Task: estimate the DFT-PBEsol result for Pd replacing Co in Co$_{2}$YGe$_{2}$ [#139] (sublattice concentration 1/10).
Answer: substitution energy -0.1 eV

Q: What does DFT (LDA) give for O replacing P (next to 1 Ga and 3 In) in ordered In$_{0.5}$Ga$_{0.5}$P$_{0.5}$As$_{0.5}$ [#160] (sublattice concentration 1/8) (remark: doubtful: it includes the strain energy of another functional's geometry)?
A: The substitution energy is -1.7 eV.

Task: estimate the DFT-PBE result for V substituting for Nb in δ′-NbN [P63/mmc] (1 in 18).
Answer: substitution energy 0.4 eV

Task: estimate the MACE-MPA-0+D3(BJ) (machine-learned potential) result for Zn replacing Mg (site 2 of 2) in ordered Mg$_{2}$Ge$_{0.5}$Sn$_{0.5}$O$_{4}$ [#156] (sublattice concentration 1/8).
Answer: substitution energy 3.1 eV

Q: What does AM05 give for As replacing Ge (site 5 of 5) in ordered Si$_{0.5}$Ge$_{0.5}$ [#8] (sublattice concentration 1/15) (remark: doubtful: it includes the strain energy of another functional's geometry)?
A: The substitution energy is 0.6 eV.

Task: estimate the DFT-PBE result for N replacing S in ordered MgS$_{0.25}$Se$_{0.25}$Te$_{0.5}$ [#38] (sublattice concentration 1/4) (remark: doubtful: it includes the strain energy of another functional's geometry).
Answer: substitution energy 3.3 eV

Task: estimate the PET-MAD-S 1.6 (machine-learned potential) result for Si replacing P (next to 2 P) in HgP$_{4}$ [#14] (sublattice concentration 1/24).
Answer: substitution energy 0.3 eV

Task: estimate the DFT-r2SCAN result for B substituting for Si in orthorhombic tridymite (SiO2) [C2221] (1 in 12) (remark: doubtful: it includes the strain energy of another functional's geometry).
Answer: substitution energy 4.6 eV

Q: What does SevenNet-0 (machine-learned potential) give for Cd replacing Al in ordered Al$_{0.5}$In$_{0.5}$GaO$_{3}$ [#146] (sublattice concentration 1/4)?
A: The substitution energy is 6.4 eV.

Q: What does MACE-MPA-0 (machine-learned potential) give for a Ni substitutional in hcp Co (sublattice concentration 1/36)?
A: The substitution energy is 0.0 eV.

Q: What does DFT (LDA) give for Sb substituting for Sn in Si2GeSn [P-4m2] (under +0.75% of biaxial strain in the (001) plane, 1 in 8) (remark: doubtful: it includes the strain energy of another functional's geometry)?
A: The substitution energy is 0.5 eV.

Task: estimate the PET-OMat-S (machine-learned potential) result for P replacing Si (next to 3 C) in ordered Si$_{2.5}$Ge$_{0.5}$C$_{2}$ [#8] (sublattice concentration 1/15).
Answer: substitution energy 1.4 eV

Q: What does DFT (LDA) give for S replacing P in Al$_{2}$Ga$_{2}$N$_{3}$P [#156] (sublattice concentration 1/4) (remark: doubtful: it includes the strain energy of another functional's geometry)?
A: The substitution energy is -0.9 eV.

Q: What does PBE+D3 give for Pb replacing In (site 2 of 2) in ordered K$_{0.25}$Na$_{0.75}$In$_{0.5}$Al$_{0.5}$ [#115] (sublattice concentration 1/8)?
A: The substitution energy is 0.2 eV.

Task: estimate the DFT-PBE result for Cl substituting for Te in PbCdTe2 [R-3m] (1 in 14).
Answer: substitution energy -1.0 eV

Q: What does PBE+D3(BJ) give for I replacing Se (next to 3 Mo) in MoTiSe$_{4}$ [#187] (sublattice concentration 1/16)?
A: The substitution energy is 0.6 eV.

Q: What does DFT-PBE give for Mg replacing Al in zinc-blende AlAs (sublattice concentration 1/16) (remark: doubtful)?
A: The substitution energy is 0.8 eV.

Q: What does DFT-r2SCAN give for Co replacing Si (site 4 of 5) in SnSi$_{13}$ [#146] (sublattice concentration 1/26)?
A: The substitution energy is 1.9 eV.

Q: What does PET-OMAD-S (machine-learned potential) give for In replacing Sn (site 2 of 3) in ordered Sn$_{1.5}$Ge$_{1.5}$N$_{4}$ [#6] (sublattice concentration 1/6)?
A: The substitution energy is 1.1 eV.

Q: What does DFT-PBEsol give for Te replacing As (site 3 of 5) in ordered In$_{0.8}$Ga$_{0.2}$As [#160] (sublattice concentration 1/20) (remark: doubtful)?
A: The substitution energy is 0.1 eV.

Task: estimate the DFT-PBE result for a Zn substitutional in fcc Cu (sublattice concentration 1/27).
Answer: substitution energy -0.2 eV

Task: estimate the PET-OMat-S (machine-learned potential) result for Si substituting for Al in ScGa2AlN4 [P-42m] (1 in 4).
Answer: substitution energy 0.4 eV

Q: What does DFT (LDA) give for Na substituting for Ca (4-fold site) in orthorhombic Ca2Si [Pnma] (1 in 16) (remark: doubtful: it includes the strain energy of another functional's geometry)?
A: The substitution energy is 1.1 eV.

Q: What does DFT-r2SCAN give for Cd replacing Ag in AgZr$_{3}$ [#123] (doped at 1 in 8, biaxially strained by -1% in the (001) plane) (remark: doubtful: it includes the strain energy of another functional's geometry)?
A: The substitution energy is -0.5 eV.

Q: What does PBE+D3(BJ) give for Ge replacing Si in 3C-SiC [#216] (sublattice concentration 1/16) (remark: doubtful: it includes the strain energy of another functional's geometry)?
A: The substitution energy is 1.5 eV.

Task: estimate the DFT-r2SCAN result for P replacing As in B1 YAs (sublattice concentration 1/16).
Answer: substitution energy -0.1 eV

Task: estimate the DFT-r2SCAN result for Zn replacing Ga (site 1 of 2) in BiGa$_{2}$Se$_{4}$ [#126] (sublattice concentration 1/8).
Answer: substitution energy 1.2 eV

Q: What does PET-OMat-S (machine-learned potential) give for Ca replacing K in Ti$_{2}$LaKO$_{6}$ [#123] (sublattice concentration 1/4)?
A: The substitution energy is -2.0 eV.

Task: estimate the RPBE result for Au replacing Cd in Zn$_{2}$CdS$_{3}$ [#119] (sublattice concentration 1/5) (remark: doubtful: it includes the strain energy of another functional's geometry).
Answer: substitution energy 2.3 eV

Q: What does PET-MAD-S 1.6+D3(BJ) (machine-learned potential) give for Si replacing P in ordered GaAs$_{0.75}$P$_{0.25}$ [#215] (sublattice concentration 1/4)?
A: The substitution energy is 1.3 eV.

Q: What does DFT-PBEsol give for Ga replacing Si in ordered Ge$_{0.5}$Si$_{0.5}$O$_{2}$ [#65] (sublattice concentration 1/8) (remark: doubtful: it includes the strain energy of another functional's geometry)?
A: The substitution energy is 4.2 eV.

Q: What does DFT-r2SCAN give for Ni replacing Mn in cubic MnKF$_{3}$ (sublattice concentration 1/8) (remark: doubtful: it includes the strain energy of another functional's geometry)?
A: The substitution energy is 1.9 eV.